Computed values

[ωB97X-D3(BJ)] gaseous Ti(NMe2)3(SMe)⁺, doublet, cation of: tris(dimethylamido)(methanethiolato)titanium: shortest centre–ligand Ti–N bond distance = 1.836 Å, longest center-to-ligand Ti–N distance = 2.086 Å, Ti–S distance = 2.257 Å, smallest N–Ti–N bond angle = 99 °, largest N–Ti–N bond angle = 115 °, smallest angle subtended at titanium by its nitrogen and sulfur neighbours = 106 °